nickel monoaluminide (NiAl) (Pm-3m), (110)[001] shear test under a steady hydrostatic tensile preload of 2 GPa, otherwise free to deform, stress and strain zeroed after preloading | r2SCAN | minimum phonon frequency over q-points commensurate with a small supercell at a shear strain of 14% (excluding acoustic modes at Γ, imaginary given as negative) 2.06 THz | minimum phonon frequency over q-points commensurate with a small supercell at a shear strain of 17.5% (excluding acoustic modes at Γ, imaginary given as negative) 1.21 THz
platinum dialuminide (PtAl2) (Fm-3m), CaF2-type, [111] compression, all other stresses relaxed to zero | r2SCAN | minimum phonon frequency over q-points commensurate with a small supercell at a compressive strain of 4% (excluding acoustic modes at Γ, imaginary given as negative) 1.43 THz | minimum phonon frequency over q-points commensurate with a small supercell at a compressive strain of 6% (excluding acoustic modes at Γ, imaginary given as negative) 0.76 THz
zirconium monocarbide (ZrC) (Fm-3m), under uniaxial tension along [100], all other stress components relaxed | r2SCAN | frequency of the softest non-translational phonon mode in a small supercell under 5% tensile strain (negative values denote imaginary modes) 4.18 THz | frequency of the softest non-translational phonon mode in a small supercell under 7.5% tensile strain (negative values denote imaginary modes) 2.26 THz
palladium (Pd) (Fm-3m), under uniaxial tension along [111], all other stress components relaxed | r2SCAN (remark: a lower, probably false magnetic state was set aside) | frequency of the softest non-translational phonon mode in a small supercell under 5% tensile strain (negative values denote imaginary modes) 2.41 THz | frequency of the softest non-translational phonon mode in a small supercell under 7.5% tensile strain (negative values denote imaginary modes) 2.08 THz
osmium (Os) (P63/mmc), pure shear stress on the (0001) plane in the [1-100] direction | r2SCAN | minimum phonon frequency over q-points commensurate with a small supercell at a shear strain of 12.2% (excluding acoustic modes at Γ, imaginary given as negative) 2.27 THz